ordered Pb2TeBr1.5Cl0.5 (Cm) / HSE06 (remark: doubtful: it includes the strain energy of another functional's geometry) / enthalpy of mixing ΔH_mix from the R-3m end members Pb2TeBr2 and Pb2TeCl2 0.116 meV per atom